First-principles data

Cd2Si2PSbAs2 (space group C2) (+2% uniaxial strain along [010], other dimensions held) was studied in DFT-PBEsol (remark: without LO-TO splitting), where its highest Γ-point phonon frequency equals 435 1/cm.
Within DFT-PBEsol, MoWTa4 (space group Amm2) is found to have a mean density of states in a window of roughly ±0.4 eV centred on EF of 0.879 states/eV per atom, a modulus of rigidity (Hill average) of 75.27 GPa, a modulus of elasticity (Hill average) of 204.0 GPa, a max. Γ phonon freq. (computed cell) of 216.1 1/cm, a ΔH_mix relative to W5Mo (Cmmm) and Ta5Mo (Cmmm) of -61.92 meV per atom and a Hill-averaged Poisson ratio of 0.355.
GaNi2Sc2 (space group Immm) (on the lattice of Sc2Ni2Si) was studied in DFT-PBEsol, where its theoretical bandgap equals 0.00 eV.
Hf2GaC (space group R3m) was studied in PET-OMAD-S (machine-learned potential) (remark: without LO-TO splitting), where its highest Γ-point phonon frequency equals 599 1/cm.